Simulation summary

PBEsol predicts that MgCuVO4 in Cmcm has a cell volume per atom of 10.9 A^3/atom.
evGW@r²SCAN gives Cs3KH4O4 in P1 a calculated band gap Eg of 6.93 eV.
PET-MAD-S 1.6 (machine-learned potential) gives NbPt in Amm2 (+1% uniaxial strain along [001]) a strain-induced change in total energy of 0.699 meV per atom and a stress along the uniaxial loading direction (positive for tension) of 1.397 GPa.
Hartree-Fock predicts that Hg2Zn3Se4Te in R3m (+0.5% biaxial strain in the (0001) plane) has a cell volume per atom of 29.2 A^3/atom.
LDA predicts that intermetallic MoNiCu2 in P4mm has a lowest optical phonon frequency at Γ (imaginary shown as negative) of 149.8 cm-1.
HSE06 gives intermetallic CaIn3 in Pm-3m a bulk modulus B0 of 39 GPa.
PBEsol gives chalcopyrite CuBS2 (+1% uniaxial strain along [110]) an εs of 9.7.
PBEsol+DMFT predicts that intermetallic MoZn3Ga3 in R-3m has a highest long-lived on-site d-electron moment in the paramagnetic (PM) phase of 0.122 μB, a maximum equal-time d-shell moment of 1.731 μB and an effective mass enhancement of 1.059.